crystal; symmetry; method; bulk modulus K [GPa]
Co₂FeGa; P4/mmm; DFT (r2SCAN); 185
Sr₈PtN₄; R3̄m; r2SCAN+rVV10; 37
CsB9H14; P-1; DFT (r2SCAN); 9
La₆C₂NF₃; C2/m; DFT (r2SCAN); 83
Sc4ZnC2Bi; P-6m2; DFT (r2SCAN); 90
La₁₀Sn₄O₃; I4/mmm; DFT (r2SCAN); 68
Y₂ScInS₆; R3; DFT (r2SCAN); 78
MoCo3Al2; P4/mmm; DFT (r2SCAN); 171
GdRuO3; Pnma; DFT (r2SCAN); 203
Ca4GeSb; P4/mmm; DFT (r2SCAN); 38
Sc2RhB6; Pbam; DFT (r2SCAN); 222
Ba₂Pt₃Zn₆; P6̄2m; DFT (r2SCAN); 59